According to r²SCAN+rVV10, orthorhombic LaSI (space group Pmmn) (ISPIN = 1) has a calculated bandgap energy of 3.13 eV. At the r²SCAN+rVV10 level, CaBiGe(OH)Se3 (space group C2/m) shows a calculated bandgap energy of 0.90 eV.